Computed values

When CdZnTe2 (space group P3m1) (+1.6% uniaxial strain along [1-100]) is calculated with GLLB-SC, the harmonic mean of the directional hole effective masses is 0.243 m0.